r²SCAN + one-dimensional multiphonon theory with HSE06 coupling gives Cl on C's site next to vanadium (V, which isn't a vacancy) on Si's site in 4H-SiC (space group P63mc) (on the quasi-cubic site of C and the quasi-cubic site of Si, net spin 2 μB at charge +2 and 3 μB at charge +1) (remark: the spin is unsure; from an extrapolated curve; other routes probably dominate; such values missed their lab check badly, and real capture can be far faster) a direct MPE hole capture cross section at 300 K (initial charge +1) of 3.8e-23 cm².
r²SCAN + one-dimensional multiphonon theory with HSE06 coupling predicts that a H interstitial defect next to O-site S (Hᵢ–S_O) in monoclinic hafnium oxide (space group P2₁/c) (O site with Hf coordination number 3 and average bond distance 2.08 Å, supercell moment 1 μB for charge +2, 0 μB for charge +1) (remark: it has rearranged away from the named sites; one charge is never the lowest (negative U); the host also self-traps holes; such values missed their lab check badly, and real capture can be far faster) has a direct MPE hole capture cross section at 300 K (initial charge +1) of 5.1e-18 cm².
DD-r²SCAN + one-dimensional multiphonon theory with HSE06 coupling predicts that Ga-site Ge next to N-site F (GeGa–FN) in wurtzite gallium nitride (space group P6₃mc) (M_tot = 1 μ_B at q = +2, M_tot = 0 μ_B at q = +1) (remark: one charge is never the lowest (negative U); the pair isn't bound at some charges; such values missed their lab check badly, and real capture can be far faster) has a direct MPE hole capture cross section at 300 K (initial charge +1) of 1.6e-18 cm².